First-principles data

crystal; theory; remark; harmonic phonon specific heat at 100 K [J/g·K]; harmonic phonon specific heat at 150 K [J/g·K]; harmonic phonon specific heat at 200 K [J/g·K]; harmonic phonon specific heat at 250 K [J/g·K]; harmonic phonon specific heat at 300 K [J/g·K]; harmonic phonon specific heat at 400 K [J/g·K]
amorphous Sn71Mg22Ga7 oxide; r2SCAN+rVV10; a learned potential made the glass; 0.166; 0.256; 0.327; 0.380; 0.419; 0.469